Calculated properties

## MoSnTi2 [Cmcm, no. 63]
DFT-r2SCAN results
wavelength (dip in reflectance): 390 nm
reflectance (dip in reflectance): 52 %

## B2HfIr5Sc2 [P4/mbm, no. 127]
DFT-r2SCAN results
wavelength (dip in reflectance): 490 nm
reflectance (dip in reflectance): 46 %

## Al6Cu3Rh [Pnnm, no. 58]
DFT-r2SCAN results
wavelength (dip in reflectance): 660 nm
reflectance (dip in reflectance): 54 %

## Hf4RhRu3 [Pmmm, no. 47]
DFT-r2SCAN results
wavelength (dip in reflectance): 460 nm
reflectance (dip in reflectance): 43 %

## CrMn2Zn [Fm-3m, no. 225]
DFT-r2SCAN results
wavelength (dip in reflectance): 620 nm
reflectance (dip in reflectance): 29 %

## Al3InLa2Pd4 [P-4m2, no. 115]
DFT-r2SCAN results
wavelength (dip in reflectance): 410 nm
reflectance (dip in reflectance): 30 %

## Y3PdCu2 [P4/mmm]
DFT-r2SCAN results
wavelength (dip in reflectance): 420 nm
reflectance (dip in reflectance): 29 %

## GaPt4Y2Zn3 [P-4m2, no. 115]
DFT-r2SCAN results
wavelength (dip in reflectance): 410 nm
reflectance (dip in reflectance): 38 %

## AuCu2GeSe4 [I-42m, no. 121]
DFT-r2SCAN results
wavelength (dip in reflectance): 570 nm
reflectance (dip in reflectance): 22 %

## NiP3 [Im-3]
DFT-r2SCAN results
wavelength (dip in reflectance): 740 nm
reflectance (dip in reflectance): 40 %

## Al3Ca2Ga4Mg [P-4m2, no. 115]
DFT-r2SCAN results
wavelength (dip in reflectance): 680 nm
reflectance (dip in reflectance): 52 %

## BaCuBi [P63/mmc]
r²SCAN+rVV10 results
wavelength (dip in reflectance): 420 nm
reflectance (dip in reflectance): 34 %

## CaNbPd6 [P4/mmm, no. 123]
DFT-r2SCAN results
wavelength (dip in reflectance): 410 nm
reflectance (dip in reflectance): 53 %

## CuIn4Zr5 [P4/mmm, no. 123]
DFT-r2SCAN results
wavelength (dip in reflectance): 480 nm
reflectance (dip in reflectance): 44 %

## Ge2In3PtSc3 [P-62m, no. 189]
DFT-r2SCAN results
wavelength (dip in reflectance): 510 nm
reflectance (dip in reflectance): 47 %

## Ir2LaSc2 [I4/mmm, no. 139]
DFT-r2SCAN results
wavelength (dip in reflectance): 590 nm
reflectance (dip in reflectance): 42 %

## Mg4Ni3Pd [R-3m, no. 166]
DFT-r2SCAN results
wavelength (dip in reflectance): 450 nm
reflectance (dip in reflectance): 50 %

## HfTaNb2 [P4/mmm]
DFT-r2SCAN results
wavelength (dip in reflectance): 510 nm
reflectance (dip in reflectance): 42 %

## AgCu2Mg3Y3 [P-62m, no. 189]
DFT-r2SCAN results
wavelength (dip in reflectance): 420 nm
reflectance (dip in reflectance): 51 %

## AsN2Se2 [C2/m]
r²SCAN+rVV10 results
wavelength (dip in reflectance): 520 nm
reflectance (dip in reflectance): 23 %

## I2La [I4/mmm, no. 139]
r²SCAN+rVV10 results
wavelength (dip in reflectance): 580 nm
reflectance (dip in reflectance): 12 %

## AlLuRh [Pnma, no. 62]
DFT-r2SCAN results
wavelength (dip in reflectance): 560 nm
reflectance (dip in reflectance): 50 %

## CaPd4Si12 [Im-3, no. 204]
DFT-r2SCAN results
wavelength (dip in reflectance): 500 nm
reflectance (dip in reflectance): 51 %

## Au4La3Pt2 [C2/m, no. 12]
DFT-r2SCAN results
wavelength (dip in reflectance): 530 nm
reflectance (dip in reflectance): 38 %

## Ag6BaCa5 [Cmmm, no. 65]
DFT-r2SCAN results
wavelength (dip in reflectance): 650 nm
reflectance (dip in reflectance): 46 %

## GeSe3Te2Y6 [C2/m, no. 12]
r²SCAN+rVV10 results
wavelength (dip in reflectance): 680 nm
reflectance (dip in reflectance): 21 %

## AuRh2Sn2 [P4/mbm, no. 127]
DFT-r2SCAN results
wavelength (dip in reflectance): 670 nm
reflectance (dip in reflectance): 43 %

## NiRh2Sn4 [C2/m, no. 12]
DFT-r2SCAN results
wavelength (dip in reflectance): 400 nm
reflectance (dip in reflectance): 49 %

## Cm2SiAt2 [P-3m1, no. 164]
r²SCAN+rVV10 results
wavelength (dip in reflectance): 460 nm
reflectance (dip in reflectance): 23 %

## O6Pd2Sb [P4_2/mnm, no. 136]
DFT-r2SCAN results
wavelength (dip in reflectance): 620 nm
reflectance (dip in reflectance): 19 %

## BaCuGe2SiSr [Fmmm, no. 69]
DFT-r2SCAN results
wavelength (dip in reflectance): 420 nm
reflectance (dip in reflectance): 38 %

## CuRhSi2Sr [I-4m2, no. 119]
DFT-r2SCAN results
wavelength (dip in reflectance): 470 nm
reflectance (dip in reflectance): 32 %